The (0001) surface of TaZn3 (P63/mmc) (20.0 Å film) was studied in r2SCAN meta-GGA, where its nearest-neighbor distance averaged over all atoms equals 2.674 Å, its height difference between the highest and lowest nuclei in the film equals 18.58 Å and its shortest interatomic contact equals 2.583 Å.